DFT results

Task: estimate the BLYP result for La3Hf2ScGa6 (space group Cmmm) (remark: doubtful: it includes the strain energy of another functional's geometry).
Answer: mixing energy relative to LaScGa₂ and LaHfGa₂ in the P4/mmm structure 0.103 meV/atom